{"formula": "SbOCl2 + Cl⁻ channel of DEA to gaseous SbOCl3", "xc": "CCSD(T)//ωB97X-D3(BJ)", "remark": "not checked against measurements", "E_th (thermochemical, 0 K) [eV]": -0.67}